Computed values

CoF2 in P-3m1 / r2SCAN+rVV10 / density 4.55 g/cm³ / energy above competing phases 95 meV/atom / cohesive energy 4.42 eV/atom; vs observed: CoF2 (P42/mnm): cohesive energy 4.37 eV per atom (heats of formation); CoF2 (tetragonal, P42/mnm): density 4.46 g/cm³
LiGdGa in P-62m / r2SCAN / density 5.92 g/cm³ / energy above competing phases 50 meV/atom / cohesive energy 3.23 eV/atom / states at Fermi level 0.58 per eV per atom
Li4CuTeO6 in C2/m / r2SCAN / density 4.72 g/cm³ / energy above competing phases -5 meV/atom / cohesive energy 4.18 eV/atom
K2PdO2 in Immm / r2SCAN / density 4.47 g/cm³ / energy above competing phases -74 meV/atom / cohesive energy 3.48 eV/atom; vs observed: density 4.436 g/cm³ (X-ray density, X-ray diffraction)